Formula  Case  Theory  Remark  Result
reactant complex of the gas-phase protolysis Ru(dmpd)2 + HCOOH → Ru(HCOO)(dmpd) + Hdmpd  singlet; Hdmpd: 2,4-dimethyl-1,3-pentadiene, dmpd: 2,4-dimethylpentadienyl  ωB97X-D3(BJ)  -  relative entropy at 298 K and 1 bar (vs. separated reactants) -148.9 J/(mol K); sum of Hirshfeld charges on the atoms of the first reactant 0.06 e
product complex of the gas-phase reaction Hf(CH3O)3Cp + Si(OH)(NH2)3 → Hf(OSi(NH2)3)(CH3O)2Cp + CH3OH  singlet; second reactant: a molecular model of a silanol on nitride; surface modeled: silicon nitride  ωB97X-D3(BJ)  -  relative entropy at 298 K and 1 bar (vs. separated reactants) -224.3 J/(mol K); sum of Hirshfeld charges on the atoms of the first reactant 0.05 e
pre-reaction complex of the gas-phase ligand exchange PtCl2(CO)2 + SiH3N(CH3)2 → Pt(N(CH3)2)Cl(CO)2 + SiH3Cl  singlet state  ωB97X-D3(BJ)  -  relative entropy at 298 K and 1 bar (vs. separated reactants) -164.2 J/(mol K); sum of Hirshfeld charges on the atoms of the first reactant 0.04 e
reactant complex of the gas-phase protolysis Ir(acac)(cod) + N2H4 → Ir(NH2NH)(cod) + Hacac  singlet; Hacac: acetylacetone (enol), acac: acetylacetonate, cod: 1,5-cyclooctadiene  ωB97X-D3(BJ)  -  relative entropy at 298 K and 1 bar (vs. separated reactants) -163.2 J/(mol K); sum of Hirshfeld charges on the atoms of the first reactant -0.18 e
the product complex of the gas-phase silylation Rh(CH2CHCH2)3 + Si2H6 → Rh(CH2CHCH2)2(SiH3) + SiH3CH2CHCH2  singlet  ωB97X-D3(BJ)  -  relative entropy at 298 K and 1 bar (vs. separated reactants) -179.3 J/(mol K); r(C-Si) for the shorter additional inter-reactant bond 2.76 Å; C-Si Mayer bond index for the shorter of the additional bonds between the reactant fragments 0.15; C···Si separation in the longer of the additional bonds joining the reactants 2.86 Å; MBO(C–Si) for the longer additional inter-reactant bond 0.12; sum of Hirshfeld charges on the atoms of the first reactant 0.11 e
post-abstraction complex for WCl$_{5}$ + SiCl$_{3}$ → WCl$_{4}$ + SiCl$_{4}$ (gas phase)  triplet state  ωB97X-D3(BJ)  -  relative entropy at 298 K and 1 bar (vs. separated reactants) -160.6 J/(mol K); sum of Hirshfeld charges on the atoms of the first reactant -0.17 e; net spin population (α − β) on the first reactant moiety 1.99
reactant complex of the gas-phase protolysis Rh(acac)(cod) + HCl → Rh(cod)Cl + Hacac  singlet; Hacac: acetylacetone (enol), acac: acetylacetonate, cod: 1,5-cyclooctadiene  ωB97X-D3(BJ)  -  relative entropy at 298 K and 1 bar (vs. separated reactants) -131.2 J/(mol K); sum of Hirshfeld charges on the atoms of the first reactant 0.09 e
the reactant complex of the gas-phase ligand exchange MoH2Cp2 + Al(C2H5)3 → MoH(C2H5)Cp2 + AlH(C2H5)2  singlet  ωB97X-D3(BJ)  -  relative entropy at 298 K and 1 bar (vs. separated reactants) -195.4 J/(mol K); length of the additional Mo-Al bond between the two reactants 3.04 Å; Mo-Al MBO (additional reactant–reactant bond) 0.34; length of the additional H-Al bond between the two reactants 2.19 Å; H-Al MBO (additional reactant–reactant bond) 0.15; sum of Hirshfeld charges on the atoms of the first reactant 0.36 e
intermediate of the gas-phase ligand exchange TiF4 + Al(N(CH3)2)3 → Ti(N(CH3)2)F3 + Al(N(CH3)2)2F  singlet state, old and new bonds both present  ωB97X-D3(BJ)  -  relative entropy at 298 K and 1 bar (vs. separated reactants) -182.5 J/(mol K); length of the additional Ti-N bond between the two reactants 2.25 Å; Ti-N MBO (additional reactant–reactant bond) 0.48; sum of Hirshfeld charges on the atoms of the first reactant -0.27 e
product complex for the gas-phase ligand-exchange reaction Co(CH$_{2}$CHCH$_{2}$)(CO)$_{3}$ + BH$_{3}$ → CoH(CO)$_{3}$ + BH$_{2}$CH$_{2}$CHCH$_{2}$  spin-zero state  ωB97X-D3(BJ)  -  relative entropy at 298 K and 1 bar (vs. separated reactants) -152.6 J/(mol K); length of the additional Co-B bond between the two reactants 2.62 Å; Co-B MBO (additional reactant–reactant bond) 0.26; sum of Hirshfeld charges on the atoms of the first reactant 0.19 e
reactant complex of the gas-phase ligand exchange CoCp2 + AlH3 → CoHCp + AlH2Cp  S = 1/2  ωB97X-D3(BJ)  -  relative entropy at 298 K and 1 bar (vs. separated reactants) -142.6 J/(mol K); sum of Hirshfeld charges on the atoms of the first reactant 0.22 e; net spin population (α − β) on the first reactant moiety 1.00
intermediate in the gas-phase ligand-exchange reaction HfF$_{4}$ + BH$_{3}$ → HfHF$_{3}$ + BH$_{2}$F  singlet state, old and new bonds both present  ωB97X-D3(BJ)  -  relative entropy at 298 K and 1 bar (vs. separated reactants) -132.5 J/(mol K); length of the additional Hf-B bond between the two reactants 2.39 Å; Hf-B MBO (additional reactant–reactant bond) 0.32; length of the additional Hf-H bond between the two reactants 2.22 Å; Hf-H MBO (additional reactant–reactant bond) 0.23; sum of Hirshfeld charges on the atoms of the first reactant 0.06 e
the reactant complex of the gas-phase ligand exchange MoOCl3 + AlH3 → MoH(O)Cl2 + AlH2Cl  doublet  ωB97X-D3(BJ)  -  relative entropy at 298 K and 1 bar (vs. separated reactants) -165.1 J/(mol K); length of the additional Mo-Al bond between the two reactants 2.76 Å; Mo-Al MBO (additional reactant–reactant bond) 0.26; length of the additional O-Al bond between the two reactants 1.90 Å; O-Al MBO (additional reactant–reactant bond) 0.59; sum of Hirshfeld charges on the atoms of the first reactant -0.02 e
the reactant complex of the gas-phase abstraction ZnCl2 + SiCl3 → ZnCl + SiCl4  doublet  ωB97X-D3(BJ)  -  relative entropy at 298 K and 1 bar (vs. separated reactants) -134.6 J/(mol K); r(Zn-Cl) for the shorter additional inter-reactant bond 2.83 Å; Zn-Cl Mayer bond index for the shorter of the additional bonds between the reactant fragments 0.15; Zn···Cl separation in the longer of the additional bonds joining the reactants 2.84 Å; MBO(Zn–Cl) for the longer additional inter-reactant bond 0.15; sum of Hirshfeld charges on the atoms of the first reactant -0.11 e
reactant complex of the gas-phase reaction HfCpCl3 + cyclo[NHSiH2NHSiH2] → Hf(cyclo[NSiH2NHSiH2])CpCl2 + HCl  singlet; second reactant: a molecular model of a silazane ring of two Si; surface modeled: silicon nitride  ωB97X-D3(BJ)  a structure keeps a stray imaginary mode  relative entropy at 298 K and 1 bar (vs. separated reactants) -199.8 J/(mol K)
entrance-channel complex of the gas-phase MoOCl$_{4}$ + AlH(CH$_{3}$)$_{2}$ → MoH(O)Cl$_{3}$ + Al(CH$_{3}$)$_{2}$Cl exchange reaction  spin-zero state  ωB97X-D3(BJ)  -  relative entropy at 298 K and 1 bar (vs. separated reactants) -179.4 J/(mol K); length of the additional Mo-C bond between the two reactants 2.62 Å; Mo-C MBO (additional reactant–reactant bond) 0.40; sum of Hirshfeld charges on the atoms of the first reactant 0.21 e
reactant complex of the gas-phase oxidative addition IrCp + SiH2Cl2 → IrH(SiHCl2)Cp  triplet state  ωB97X-D3(BJ)  -  relative entropy at 298 K and 1 bar (vs. separated reactants) -163.8 J/(mol K); length of the additional Ir-Cl bond between the two reactants 2.39 Å; Ir-Cl MBO (additional reactant–reactant bond) 0.47; sum of Hirshfeld charges on the atoms of the first reactant 0.05 e; net spin population (α − β) on the first reactant moiety 1.55
reactant complex of the gas-phase protolysis ZnCl2 + HN(CH3)2 → Zn(N(CH3)2)Cl + HCl  spin-zero state  ωB97X-D3(BJ)  -  relative entropy at 298 K and 1 bar (vs. separated reactants) -131.5 J/(mol K); sum of Hirshfeld charges on the atoms of the first reactant -0.26 e
reactant complex for gas-phase oxidative addition of SiH$_{4}$ to MoCl$_{4}$ to give MoH(SiH$_{3}$)Cl$_{4}$  triplet state  ωB97X-D3(BJ)  -  relative entropy at 298 K and 1 bar (vs. separated reactants) -118.5 J/(mol K); sum of Hirshfeld charges on the atoms of the first reactant -0.07 e; net spin population (α − β) on the first reactant moiety 1.98
MoOF$_{4}$···Si(NH$_{2}$)(OSiH$_{3}$)$_{3}$ reactant complex on the gas-phase pathway to MoO(NH$_{2}$)F$_{3}$ + SiF(OSiH$_{3}$)$_{3}$  singlet; second reactant: a molecular model of an amino group on oxide; surface modeled: silicon oxynitride  ωB97X-D3(BJ)  -  relative entropy at 298 K and 1 bar (vs. separated reactants) -189.0 J/(mol K); sum of Hirshfeld charges on the atoms of the first reactant -0.08 e
product complex of the gas-phase silylation MoO2(acac)2 + Si2H6 → MoO2(SiH3)(acac) + SiH3OC(CH3)(CHC(CH3)(O))  singlet; acac: acetylacetonate  ωB97X-D3(BJ)  -  relative entropy at 298 K and 1 bar (vs. separated reactants) -152.1 J/(mol K); sum of Hirshfeld charges on the atoms of the first reactant 0.03 e
product complex for the gas-phase ligand-exchange reaction NbI$_{5}$ + AlH$_{3}$ → NbHI$_{4}$ + AlH$_{2}$I  spin-zero state  ωB97X-D3(BJ)  -  relative entropy at 298 K and 1 bar (vs. separated reactants) -141.3 J/(mol K); length of the additional Nb-Al bond between the two reactants 3.04 Å; Nb-Al MBO (additional reactant–reactant bond) 0.29; length of the additional Nb-H bond between the two reactants 1.84 Å; Nb-H MBO (additional reactant–reactant bond) 0.49; length of the additional I-Al bond between the two reactants 2.57 Å
reactant complex of the gas-phase reaction Si(CH3)3(N(CH3)2) + HOSiH2OSiH2OH → Si(CH3)3(OSiH2OSiH2OH) + HN(CH3)2  singlet; path: proton relay through the neighboring OH; second reactant: a molecular model of a pair of neighbouring silanols; surface modeled: silica  ωB97X-D3(BJ)  -  relative entropy at 298 K and 1 bar (vs. separated reactants) -195.5 J/(mol K); sum of Hirshfeld charges on the atoms of the first reactant 0.17 e
intermediate in the gas-phase ligand-exchange reaction MoOCl$_{4}$ + AlH(CH$_{3}$)$_{2}$ → MoH(O)Cl$_{3}$ + Al(CH$_{3}$)$_{2}$Cl  singlet state, old and new bonds both present  ωB97X-D3(BJ) (ωB97X-V for some structures)  -  relative entropy at 298 K and 1 bar (vs. separated reactants) -158.7 J/(mol K)